Calculated properties

We ran DFT-r2SCAN on SrBi$_2$O$_4$ [#12] and found that its volume is 19.0 Å³ per atom.